Computed values

Crystal & Symmetry & System & Theory & Remark & Result \\
\hline
(11$\bar{2}$0) MgYPd$_{4}$Sn$_{2}$ surface & R$\bar{3}$m & 4.6 Å thin film & r2SCAN & doubtful & DOS within ~0.2 eV of E$_{F}$ 0.568 states/eV per atom \\
CdSnAsSb & I2$_{1}$2$_{1}$2$_{1}$ & neutral Sb interstitial (Sb$_\text{i}$), 32-atom host supercell, chemical potentials taken from the elemental phases & r2SCAN & - & defect formation energy 2.80 eV \\
Sc2CoSi2 & P4/mbm & - & PBEsol+DMFT & - & largest long-lived d-shell local moment in the paramagnetic state 0.264 μB; largest instantaneous d-electron local moment 1.418 μB; m*/m$_{band}$ 1.215 \\
chalcopyrite CdSnAs2 & I-42d & Ag substituting for Cd, 1 in 8 & r2SCAN & - & computed energy gap between occupied and unoccupied states 0.000 eV \\